transition-state theory on rev-vdW-DF2//r2SCAN+rVV10 predicts that the reaction O-[C4H12NSi]* + MoCp2H2 → O-MoH(C5H5)2* + [C4H12NSi]H (MoCp2H2 = bis(cyclopentadienyl)dihydridomolybdenum) at a full inhibitor layer of bis(dimethylamino)dimethylsilane (bound by SiMe2(NMe2)2 + H* → SiC4H12N* + C2H7N; 1.8 per nm²) on amorphous Al2O3 with 7.2 OH/nm² (10 Pa gas pressure, 1.11 nm² cell) (remark: not checked against measurements; from a constrained structure, not a true saddle; one patch of a glass that a learned potential made; the slab has a lower form; the true top may be higher; with estimated vibrations) has a log10 of the rate constant of the reaction from the adsorbed state in s⁻¹ (250 °C) of -16.7. transition-state theory on rev-vdW-DF2//r2SCAN+rVV10 gives the reaction O-H* + Ru(EtCp)2 → O-Ru(EtCp)* + EtCpH (Ru(EtCp)2 = bis(ethylcyclopentadienyl)ruthenium) at a full inhibitor layer of hexamethyldisilazane (bound by SiMe3(NHSiMe3) + H* → SiC3H9* + SiC3H11N; 2.8 per nm²) on amorphous SiO2 with 4.1 OH/nm² (10 Pa gas pressure, 1.45 nm² cell) (remark: not checked against measurements; from a constrained structure, not a true saddle; one patch of a glass that a learned potential made; the slab has a lower form; with estimated vibrations) a log10 of the rate constant of the reaction from the adsorbed state in s⁻¹ (250 °C) of -41.8. transition-state theory on rev-vdW-DF2//r2SCAN+rVV10 predicts that the reaction RuCp2 → C10H9Ru* + H* (by C-H scission, on the surface's metal atoms; RuCp2 = bis(cyclopentadienyl)ruthenium) at a full inhibitor layer of pyridine (bound by pyridine → C5H4N* + ½ H2; 4.5 per nm²) on pristine TiN(100) (10 Pa gas pressure, 1.78 nm² cell) (remark: not checked against measurements; from a constrained structure, not a true saddle; other bonds change too; with estimated vibrations) has a log10 of the rate constant of the reaction from the adsorbed state in s⁻¹ (250 °C) of -31.7. transition-state theory on rev-vdW-DF2//r2SCAN+rVV10 predicts that the reaction [CH3O3S]* + MoO2Cl2 → Cl* + [CH3O3S]MoO2Cl at a full inhibitor layer of methanesulfonic acid (bound by MeSO3H + NH2* → CH3SO3* + NH3; 3.4 per nm²) on amorphous Si3N4 with 4.3 NH2 and 4.3 NH per nm² (1.16 nm² cell, gas at 10 Pa) (remark: not checked against measurements; from a constrained structure, not a true saddle; its edge-sharing tetrahedra may be unusually reactive; one patch of a glass that a learned potential made; the slab has a lower form; with estimated vibrations) has a log10 of the rate constant of the reaction from the adsorbed state in s⁻¹ (400 °C) of -4.9. transition-state theory on optB88-vdW//r2SCAN+rVV10 predicts that the reaction RuO4 → RuO3* + O* on Cu2O(100) with 5.6 bridging OH per nm² (a model of copper's native oxide) (1.43 nm² cell, gas at 10 Pa) (remark: r2SCAN+rVV10 missed its lab check on sticking probabilities; a lower path may exist; a spin crossing wasn't calculated; a structure isn't fully relaxed; an electron probably moves on adsorption; its electronic state is in doubt; with estimated vibrations) has a log10 of the rate constant of the reaction from the adsorbed state in s⁻¹ (250 °C) of 2.1. transition-state theory on HSE06-D3(BJ)//r2SCAN+rVV10 gives the reaction O-H* + MoO2Cl2 → O-MoO2Cl* + HCl at a full inhibitor layer of butylphosphonic acid (bound by BuPO3H2 + OH* → PC4H10O3* + H2O; 4.5 per nm²) on hydroxylated m-ZrO2(-111) slab carrying 4.5 bridging OH per nm² (10 Pa gas pressure, 1.33 nm² cell) (remark: not checked against measurements; from a constrained structure, not a true saddle; the reference layer relaxed to a lower form; with estimated vibrations) a log10 of the rate constant of the reaction from the adsorbed state in s⁻¹ (400 °C) of -15.3. transition-state theory on rev-vdW-DF2//r2SCAN+rVV10 predicts that the reaction AlMe2(OiPr) → C5H12AlO* + H* (by C-H scission; AlMe2(OiPr) = isopropoxodimethylaluminium) at a full inhibitor layer of acetic acid (bound by AcOH → C2H3O2* + ½ H2; 6.7 per nm²), less one molecule per cell, on bare copper(111) (10 Pa gas pressure, 1.48 nm² cell) (remark: not checked against measurements; the inhibitors move aside, over an unknown barrier; with estimated vibrations) has a log10 of the rate constant of the reaction from the adsorbed state in s⁻¹ (250 °C) of -1.1. transition-state theory on rev-vdW-DF2//r2SCAN+rVV10 predicts that the reaction Ru(tmm)(CO)3 → Ru(tmm)(CO)2* + CO (Ru(tmm)(CO)3 = tricarbonyl(trimethylenemethane)ruthenium) at a full inhibitor layer of 3-hexyne (bound by hexyne + H* → C6H11*; 2.5 per nm²) on amorphous HfO2 with 6.7 OH/nm² (10 Pa gas pressure, 1.19 nm² cell) (remark: not checked against measurements; a higher saddle may lie on the way; from a constrained structure, not a true saddle; one patch of a glass that a learned potential made; with estimated vibrations) has a log10 of the rate constant of the reaction from the adsorbed state in s⁻¹ (250 °C) of -22.0. transition-state theory on rev-vdW-DF2//r2SCAN+rVV10 predicts that the reaction [C4H10O3P]H* + Ru(EtCp)2 → [C4H10O3P]Ru(EtCp)* + EtCpH (Ru(EtCp)2 = bis(ethylcyclopentadienyl)ruthenium) at a full inhibitor layer of butylphosphonic acid (bound by BuPO3H2 → PC4H10O3* + ½ H2; 5.4 per nm²) on bare tungsten(110) (10 Pa gas pressure, 1.48 nm² cell) (remark: not checked against measurements; from a constrained structure, not a true saddle; with estimated vibrations) has a log10 of the rate constant of the reaction from the adsorbed state in s⁻¹ (250 °C) of -54.5. transition-state theory on optB88-vdW//r2SCAN+rVV10 predicts that the reaction Si-H* + Mo(MeCp)(CO)2(NO) → Si-Mo(CO)2(NO)* + MeCpH (Mo(MeCp)(CO)2(NO) = dicarbonyl(methylcyclopentadienyl)(nitrosyl)molybdenum) on H-capped silicon (100)-(2×1) surface, one H on each atom of the dimers (10 Pa gas pressure, 1.18 nm² cell) (remark: r2SCAN+rVV10 missed its lab check on sticking probabilities; with estimated vibrations) has a log10 of the rate constant of the reaction from the adsorbed state in s⁻¹ (250 °C) of -7.1. transition-state theory on rev-vdW-DF2//r2SCAN+rVV10 predicts that the reaction MoO2Cl2 → MoO2Cl* + Cl* at a full inhibitor layer of 1-hexyne (bound by BuCCH → C6H9* + ½ H2; 5.9 per nm²), less one molecule per cell, on bare molybdenum(110) (10 Pa gas pressure, 1.54 nm² cell) (remark: not checked against measurements; from a constrained structure, not a true saddle; the rate leaves out the wait in a deeper state, so may be far too fast; the top may be a constrained point on the way into the layer; with estimated vibrations) has a log10 of the rate constant of the reaction from the adsorbed state in s⁻¹ (400 °C) of 7.3. transition-state theory on optB88-vdW//r2SCAN+rVV10 gives the reaction CoCp(CO)2 → Co(C5H5)(CO)* + CO* (CoCp(CO)2 = dicarbonyl(cyclopentadienyl)cobalt) at a full inhibitor layer of acetylacetone (enol) (bound by Hacac → C5H7O2* + ½ H2; 2.5 per nm²) on bare ruthenium(0001) (10 Pa gas pressure, 1.57 nm² cell) (remark: not checked against measurements; from a constrained structure, not a true saddle; its electronic state is in doubt; the inhibitors move aside, over an unknown barrier; the top may be a constrained point on the way into the layer; with estimated vibrations) a log10 of the rate constant of the reaction from the adsorbed state in s⁻¹ (250 °C) of 3.7. transition-state theory on optB88-vdW//r2SCAN+rVV10 predicts that the reaction Ru(tmm)(CO)3 → Ru(tmm)(CO)2* + CO* (Ru(tmm)(CO)3 = tricarbonyl(trimethylenemethane)ruthenium) at a full inhibitor layer of butanethiol (bound by BuSH → C4H9S* + H*; 5.1 per nm²) on clean C54-TiSi2(001) (10 Pa gas pressure, 1.57 nm² cell) (remark: not checked against measurements; a surface atom is drawn up, over an unknown barrier; from a constrained structure, not a true saddle; other bonds change too; the slab has a lower form; with estimated vibrations) has a log10 of the rate constant of the reaction from the adsorbed state in s⁻¹ (250 °C) of -24.2.